Computed values

formula, case, functional, remark, mean length of the bonds involved in the stretch [Å]
low-cristobalite SiO2(101) (single-silanol coverage: 4.9 nm⁻²), "band of the antisymmetric Si-O stretch of O bonded to two Si (one mode per cell) at the reacting site after the step O-SiH2I* + H2O → O-SiH2(OH)* + HI (earlier: SiH2I2 binds at O-H and loses I as HI), cell area 1.6 nm²", rev-vdW-DF2, the product may have lower forms, 1.623